Computed values

HISS gives the (100) surface of Ti3TaW4 (Cmm2) (6.3 Å film) (remark: doubtful: it includes the strain energy of another functional's geometry) a surface energy of 3.2 J/m2. HISS predicts that titanium monoaluminide(10-11) (R-3m, no. 166) (10.0 Å film) (remark: doubtful: it includes the strain energy of another functional's geometry) has a surface energy of 1.7 J/m2. DFT (r2SCAN) predicts that CaGaPt2Si(100) (P4/nmm, no. 129) (6.2 Å film) has a surface energy of 1.1 J/m2. hybrid DFT (HSE06) gives Cd2In2O5(11-20) (R3m, no. 160) (7.1 Å film) a surface energy of 0.8 J/m2. r2SCAN+D4 gives BiGaIn2S6(010) (P21/m, no. 11) (7.6 Å film) a surface energy of 0.5 J/m2. DFT (r2SCAN) predicts that the (100) surface of FePt4Ni3 (I4/mmm) (9.5 Å film) has a surface energy of 2.3 J/m2. DFT-PBEsol gives Ag3Al3Cu(110) (I4mm, no. 107) (8.4 Å film) a surface energy of 1.0 J/m2. DFT (r2SCAN) predicts that Ag2BrCl(100) (Fmm2, no. 42) (16.8 Å film) has a surface energy of 0.1 J/m2.